First-principles data

hybrid DFT (HSE06) run on Hf0.5Zr0.5O2:Co (Pca2₁, 9.38% cation-site substitution, 4.69% of O sites vacant for charge balance), fully relaxed, single Zr15Hf14Co3O61 SQS (remark: not checked against measurements) finished: theoretical band gap (counting any defect levels) = 3.96 eV
HSE06 on r²SCAN+rVV10 geometries run on O-deficient orthorhombic Pca2_1 ZrO2 with uncompensated vacancies on 1.56% of the O sites, (111)-oriented film, +2% biaxial strain, Zr32O63 supercell (remark: not checked against measurements) finished: theoretical band gap (counting any defect levels) = 2.20 eV
r²SCAN+rVV10 run on wurtzite Al0.75Sc0.25N with Hf on 6.25% of the cation sites and compensating vacancies on 2.08% of the cation sites, (0001) film at +1% biaxial strain, one quasi-random Al32Sc12Hf3N48 cell (remark: the same calculation in HSE06 missed its lab check) finished: theoretical band gap (counting any defect levels) = 2.84 eV
HSE06 on r²SCAN+rVV10 geometries run on polar orthorhombic (Pca21) Hf0.5Zr0.5O2 with Be on 6.25% of the cation sites and compensating vacancies on 3.12% of the O sites, stress-free, one quasi-random Hf15Zr15Be2O62 cell, uniform polarization reversal with oxygen crossing the cation planes, through Pbcm finished: theoretical band gap (at the transition state) = 4.93 eV
HSE06 on r²SCAN+rVV10 geometries run on layered hexagonal (held flat) AlN with compensating vacancies on 2.08% of the cation sites and compensating vacancies on 2.08% of the N sites, stress-free, Al47N47 cell (remark: this method missed its lab check) finished: theoretical band gap (counting any defect levels) = 2.50 eV
r²SCAN+rVV10 run on Gd-doped tetragonal (P42/nmc) ZrO2 with Gd on 12.5% of cation sites and compensating vacancies on 3.12% of O sites, -2% biaxial strain relative to the polar phase's (001) plane, lowest-energy orientation for this phase, one Zr28Gd4O62 SQS cell (remark: not checked against measurements; 4f levels left out) finished: theoretical band gap (counting any defect levels) = 4.37 eV
HSE06 on r²SCAN+rVV10 geometries run on head-to-tail 90° domain wall on the (011) plane in Pca21 Hf0.75Zr0.25O2, a twin that exchanges b and c, by the operation (-a,c,b), cations ordered with one Zr in each 12-atom cell (remark: not checked against measurements) finished: theoretical band gap (of a single domain, on the supercell's k-mesh) = 5.82 eV, theoretical band gap (with the walls, on the supercell's k-mesh) = 5.43 eV, valence band edge relative to the single-domain value = 0.10 eV, change in conduction band minimum from the single-domain value = -0.28 eV, size of the potential step across the wall = 0.39 eV
HSE06 on r²SCAN+rVV10 geometries run on anatase TiO2 supercell of 8 formula units with 2 Y and 1 W substituting for Ti, most stable arrangement identified, P1 cell fully relaxed at 0 GPa (remark: not checked against measurements; the anatase cell is partly reconstructed) finished: theoretical band gap = 3.96 eV